According to r2SCAN, MnHf5N6 (space group C2/m, monoclinic) has an electrons per atom (filled shells, Mn 3d) of 5.4, a band centre from the Fermi level (filled shells, Mn 3d) of -3.36 eV, an electrons per atom (filled shells, Hf 5d) of 2.3, a band centre from the Fermi level (filled shells, Hf 5d) of -4.84 eV, an electrons per atom (filled shells, N 2p) of 4.2 and a band centre from the Fermi level (filled shells, N 2p) of -5.61 eV.

According to r2SCAN+rVV10, CaLa2Te3 (space group Immm, orthorhombic) has an electrons per atom (filled shells, La 5d) of 2.2, an electrons per atom (filled shells, La 4f) of 0.2, a band centre from the Fermi level (filled shells, La 4f) of -2.25 eV, an electrons per atom (filled shells, Te 5s) of 1.7, a band centre from the Fermi level (filled shells, Te 5s) of -12.24 eV and an electrons per atom (filled shells, Te 5p) of 4.7.